Calculated properties

DFT-r2SCAN gives TiAl [Pmma] a formation energy of the most stable exchange antisite pair of 1.01 eV.